Calculated properties

r2SCAN+rVV10 gives KYMo2O8 [Pbcn] a bulk modulus of 40 GPa.

DFT-r2SCAN gives PdHfF6 [R-3] a bulk modulus of 13 GPa.

r2SCAN+rVV10 predicts that BeAl2Sn2N4 [Pmc21] has a volume of 12.9 Å³/atom.

r2SCAN+U predicts that Sr6LaCuAl4Os4O24 [P1] has a formation energy of -2.59 eV/atom.

r2SCAN+rVV10 gives Li2Si2O5·10H2O [C2] a formation energy of -1.46 eV/atom.

DFT-r2SCAN gives a (001) slab of Fe5Ta3O15 [C2/c] (remark: may be polar) a surface energy of 0.67 J/m2.

DFT-HSE06 gives BaNi6Cr6GeO18 [R-3] a volume of 10.2 Å³/atom.

PBEsol+DMFT at 600 K, paramagnetic gives MnNbN [P4/nmm] (double counting: following, bands: pbesol, kelvin: 600) a paramagnet's gap by DMFT of 0.0 eV, a mass enhancement by DMFT of 2.64, an electronic heat capacity coefficient γ by DMFT, per formula unit of 29.2 mJ/(mol K²), a paramagnet's largest lasting local moment along one axis by DMFT of 1.19 μB and a largest instantaneous local moment along one axis by DMFT of 2.23 μB.